CsRb3Gd4Te8 (R-3m, no. 166) was studied in PBEsol, where its ΘD (elastic) equals 168.3 K.

Within PBEsol, Ru2NiSn (P4/mmm) is found to have a ΘD (elastic) of 425.3 K.

RbPH (P1, no. 1) was studied in PBEsol, where its ΘD (elastic) equals 137.1 K.

TaIrNi2 (P4/mmm, no. 123) was studied in PBEsol, where its ΘD (elastic) equals 411.7 K.

Within PBEsol, HfNi3 (Pmmn, no. 59) is found to have a ΘD (elastic) of 366.6 K.

Within PBEsol, LiZnAs (P63mc, no. 186) is found to have a ΘD (elastic) of 357.5 K.

In3AlNP3 (Amm2, no. 38) was studied in SevenNet-0 (machine-learned potential), where its ΘD (elastic) equals 235.4 K.

Within r2SCAN, CdAt2 (I-42d, no. 122) is found to have a ΘD (elastic) of 77.11 K.

Ba2PtCuAl4 (Amm2) was studied in PBEsol, where its ΘD (elastic) equals 266.6 K.

Au2GaGe2 (Cmc21, no. 36) was studied in r2SCAN, where its ΘD (elastic) equals 190.2 K.

V11Ir (Immm) was studied in PBEsol, where its ΘD (elastic) equals 398.7 K.

Within r2SCAN, Sc2PSe (Pmmn) (on the lattice of Sc2AsSe) is found to have a ΘD (elastic) of 450.4 K.